Ba2CoO3I (P4/nmm); r²SCAN+U+rVV10; lead of parallel spins over the best other order: -166 meV per magnetic atom
calcium titanium oxide CaTiO3 (R-3c); DFT-HSE06; calculated least direct gap: 3.89 eV; vs observed: CaTiO3 (orthorhombic perovskite, Pnma): smallest direct gap = 3.5 eV (Gamma-Gamma, approximate)
rubidium zirconium fluoride Rb2ZrF6 (P-3m1); r²SCAN+U; density: 4.03 g/cm³
calcium lanthanum arsenide Ca4La3As3 (P63mc); DFT-PBE; net moment: 0.00 μB/atom
FeHf(BO3)2 (R-3); DFT-PBE; energy of formation: -2.38 eV/atom
AgFeF4 (Cmcm); r²SCAN+U; density: 4.83 g/cm³
PuOI (P4/nmm); r²SCAN+rVV10 (remark: the magnetic order is undecided); net moment: 0.00 μB/atom
Ti2Xe3F14 (P-1); r²SCAN+D4; volume: 19.6 Å³/atom
FeK2GeTe4 (C2); DFT-r2SCAN; density: 4.07 g/cm³; cohesive energy: 2.99 eV/atom
cerium iron boride CeFeB4 (Cmmm); DFT-r2SCAN; energy of formation: -0.51 eV/atom
scandium copper germanide ScCuGe (P-62m); DFT-r2SCAN; bulk modulus: 114 GPa
lanthanum cobalt silicide LaCoSi (P4/nmm); DFT-r2SCAN (remark: the magnetic order is undecided); largest atomic moment: 0.83 μB; magnetisation: 0.00 T; size of the spin polarisation at Fermi level: 0.0 %; lead of parallel spins over the best other order: -4 meV per magnetic atom
Tl4GeS4 (Cc); DFT-HSE06; calculated band gap: 2.44 eV; vs observed: Tl4GeS4 (phase not stated): band gap = 2.1 eV
LiMnRuBr6 (R3); PBEsol+DMFT at 600 K; magnetic ions' share of the states at the poorer edge of that gap: 78 %
V(OH)2 (P-3m1); HSE06+D3; volume: 8.0 Å³/atom
lanthanum cobalt silver antimonide La2CoAgSb4 (P4/nmm); DFT-r2SCAN; density: 7.50 g/cm³; energy above competing phases: 45 meV/atom; cohesive energy: 3.99 eV/atom; states at Fermi level: 0.36 per eV per atom